(100)-oriented orthorhombic Al2O3 surface (Pbcn) | r2SCAN meta-GGA | surface formation energy 1.59 J/m^2 [experiment: Al2O3 (phase not stated): mean surface energy 0.905 J/m² (face)]